DFT results

transition-state theory on optB88-vdW//r2SCAN+rVV10 (no better than guessing on published processes) run on Ru(0001) (bare) versus SiOCH, represented by methylated amorphous SiO2 with 2.8 Si–CH3 and 1.4 OH per nm², initial uptake of (benzene)(1,3-cyclohexadiene)ruthenium after the inhibitor acetylacetone (enol) (100 Pa; a layer with a one-molecule gap in each cell wherever it stays), precursor pressure of 10 Pa (remark: r2SCAN+rVV10 missed its lab check on sticking probabilities; first steps on ideal surfaces, not a film's selectivity; one patch of a glass that a learned potential made; the limits are for a further step that takes 1 s or no time; the slab may have a lower form; this approach missed its lab check on selectivity; uptake on Ru(0001) is rough; uptake on SiOCH may be too low) finished: lower bound on the orders of magnitude by which uptake is faster on Ru(0001) than on SiOCH at 150 °C = 7.0, lower bound on the orders of magnitude by which uptake is faster on Ru(0001) than on SiOCH at 250 °C = 3.9, lower bound on the orders of magnitude by which uptake is faster on Ru(0001) than on SiOCH at 350 °C = 2.9, upper end of the range of log10(rate on Ru(0001) / rate on SiOCH) for uptake at 150 °C = 9.7, upper end of the range of log10(rate on Ru(0001) / rate on SiOCH) for uptake at 250 °C = 11.8, upper end of the range of log10(rate on Ru(0001) / rate on SiOCH) for uptake at 350 °C = 13.1